First-principles data

formula	case	method	remark	position of the band's lowest-lying mode in the harmonic approximation [cm^-1]	harmonic vibrational frequency of the band's highest mode [cm^-1]
(0001) face of beta-Si3N4 carrying 6.0 NH2 sites and 6.0 NH sites per nm²	band of the C-C stretch of CH bonded to two C (mixed with the bend of CH bonded to two C; the highest in wavenumber of 3 such; 2 modes per cell) at the reacting site after the step N-H* + SiPh(OMe)3 → N-SiPh(OMe)2* + MeOH, 1.5 nm² supercell	r2SCAN+rVV10	such values missed their lab check in r2SCAN+rVV10; the product may have lower forms	1601	1626
clean Ir(111) surface	band of the antisymmetric Pt-C stretch of CH3 bonded to Pt (2 modes per cell) at the reacting site after the step Pt(MeCp)Me3 → C9H15Pt* + H* (Pt(MeCp)Me3 dissociates at a C-H bond of the ring's methyl), 1.0 nm² supercell	r2SCAN+rVV10	such values missed their lab check in r2SCAN+rVV10; the product may have lower forms	554	563